Calculated properties

Crystal & Functional & Remark & High-frequency relative permittivity (ε$_∞$) & ε$_{static}$ \\
\hline
amorphous zinc indium gallium oxide (In/(Zn+In+Ga) = 0.35, Ga/(Zn+In+Ga) = 0.16) & r2SCAN+rVV10 & a learned potential made the glass & 4.36 & 15.1 \\